1. Mg2P2Y [No. 164]: r2SCAN meta-GGA absorptive part of the interband relative permittivity at 0.5 eV 0.09, absorptive part of the interband relative permittivity at 0.75 eV 0.94, absorptive part of the interband relative permittivity at 1 eV 2.5, absorptive part of the interband relative permittivity at 1.25 eV 7.0, absorptive part of the interband relative permittivity at 1.5 eV 5.6, absorptive part of the interband relative permittivity at 2 eV 2.4
2. TaVW3 [No. 63]: r2SCAN meta-GGA absorptive part of the interband relative permittivity at 3 eV 20, absorptive part of the interband relative permittivity at 5 eV 21
3. Zr4InC3 [P63/mmc]: r2SCAN meta-GGA absorptive part of the interband relative permittivity at 3 eV 13, absorptive part of the interband relative permittivity at 5 eV 9.3
4. Ni2TaZr [No. 38]: r2SCAN meta-GGA absorptive part of the interband relative permittivity at 0.5 eV 56, absorptive part of the interband relative permittivity at 0.75 eV 55, absorptive part of the interband relative permittivity at 1 eV 49, absorptive part of the interband relative permittivity at 1.25 eV 35, absorptive part of the interband relative permittivity at 1.5 eV 26, absorptive part of the interband relative permittivity at 2 eV 21
5. AuCuSn3 [No. 2]: r2SCAN meta-GGA absorptive part of the interband relative permittivity at 3 eV 9.9, absorptive part of the interband relative permittivity at 5 eV 4.2
6. Al2CaGa4 [No. 63]: r2SCAN meta-GGA absorptive part of the interband relative permittivity at 0.5 eV 22, absorptive part of the interband relative permittivity at 0.75 eV 11, absorptive part of the interband relative permittivity at 1 eV 16, absorptive part of the interband relative permittivity at 1.25 eV 36, absorptive part of the interband relative permittivity at 1.5 eV 29, absorptive part of the interband relative permittivity at 2 eV 40
7. AgAuTe [F-43m]: r2SCAN meta-GGA absorptive part of the interband relative permittivity at 3 eV 14, absorptive part of the interband relative permittivity at 5 eV 11
8. Ag3Y4 [No. 139]: r2SCAN meta-GGA absorptive part of the interband relative permittivity at 0.5 eV 37, absorptive part of the interband relative permittivity at 0.75 eV 24, absorptive part of the interband relative permittivity at 1 eV 22, absorptive part of the interband relative permittivity at 1.25 eV 22, absorptive part of the interband relative permittivity at 1.5 eV 20, absorptive part of the interband relative permittivity at 2 eV 14
9. Yb4Rh7As6 [Im-3m]: r2SCAN meta-GGA absorptive part of the interband relative permittivity at 3 eV 11, absorptive part of the interband relative permittivity at 5 eV 8.8
10. HfZrTi2N4 [P2/m]: r2SCAN meta-GGA absorptive part of the interband relative permittivity at 3 eV 2.0, absorptive part of the interband relative permittivity at 5 eV 5.2
11. AlIn4Mg5 [No. 123]: r2SCAN meta-GGA absorptive part of the interband relative permittivity at 0.5 eV 161, absorptive part of the interband relative permittivity at 0.75 eV 48, absorptive part of the interband relative permittivity at 1 eV 18, absorptive part of the interband relative permittivity at 1.25 eV 8.6, absorptive part of the interband relative permittivity at 1.5 eV 5.0, absorptive part of the interband relative permittivity at 2 eV 29
12. GeIrMg [No. 62]: r2SCAN meta-GGA absorptive part of the interband relative permittivity at 0.5 eV 33, absorptive part of the interband relative permittivity at 0.75 eV 22, absorptive part of the interband relative permittivity at 1 eV 13, absorptive part of the interband relative permittivity at 1.25 eV 13, absorptive part of the interband relative permittivity at 1.5 eV 16, absorptive part of the interband relative permittivity at 2 eV 20